DFT results

Calculations on Heusler SnCo2Mn (+3% biaxial strain in the (001) plane, other dimensions held) with PBEsol+SOC yield a density of states within about 0.2 eV of the Fermi energy of 0.402 states/eV per atom, a largest local magnetic moment (spin contribution) of 3.255 μ_B and a magnitude of the largest atomic orbital magnetic moment of 0.037 μ_B. In experiments on unstrained SnCo2Mn (L2_1, Fm-3m), the ordered moment is 4 μB (for Mn).
With DFT-PBEsol, we obtain for AlGa2InAs4 [C2/m] a density of states within about 0.2 eV of the Fermi energy of 0.381 states/eV per atom.
Calculations on In3AuTa4 [P4/mmm] with DFT-PBEsol yield a density of states within about 0.2 eV of the Fermi energy of 0.536 states/eV per atom, a G_H of 55.32 GPa, a Young's modulus (Voigt–Reuss–Hill average) of 149.0 GPa, a C11 of 303.2 GPa, a C12 of 61.93 GPa and a C13 of 123.8 GPa.
Calculations on WMo3 [Pm-3n] with WC yield a density of states within about 0.2 eV of the Fermi energy of 0.562 states/eV per atom.
With WC, we obtain for SnGe7 [I-42m] a density of states within about 0.2 eV of the Fermi energy of 0.023 states/eV per atom.
Calculations on AgCu [Fd-3m] with TM (remark: doubtful) yield a density of states within about 0.2 eV of the Fermi energy of 0.317 states/eV per atom.
With DFT-PBEsol, we obtain for SnPo [F-43m] a density of states within about 0.2 eV of the Fermi energy of 0.366 states/eV per atom, an average Fermi velocity of 4.620 10⁵ m/s, a C11 of 22.81 GPa, a C12 of 26.16 GPa and a C44 of -11.43 GPa.
With HSEsol, we obtain for NiRhCaSi2 [I-4m2] (-1.2% uniaxial strain along [110]) a density of states within about 0.2 eV of the Fermi energy of 0.386 states/eV per atom, a strain energy E_s of 1.016 meV per atom and a longitudinal stress in uniaxial tension (+) or compression (−) of -1.656 GPa.